Calculated properties

OsAl (space group Pm-3m)
functional: r2SCAN
bulk DOS at the Fermi level: 0.623 states/(eV atom)